First-principles data

CaRuGa5 (space group P4/mmm) | DFT-r2SCAN | resistivity times mean free path along worst axis: 17.5 ×10⁻¹⁶ Ω m²
Cs2TlBaBr5 (space group Cmc2_1) | r²SCAN+rVV10 | energy above hull: 77 meV/atom | cohesive energy: 3.41 eV/atom | density: 4.47 g/cm³ | formation energy with spin-orbit coupling: -1.886 eV/atom
CrAl2 (space group Cmcm) | DFT-r2SCAN | mean Bader basin volume (Cr): 16.5 Å³ | mean Bader basin volume (Al): 12.9 Å³
RbCr4O8 (space group I4/m) | r²SCAN+U | magnetisation: 0.73 T | spin polarisation at Fermi level: 100 %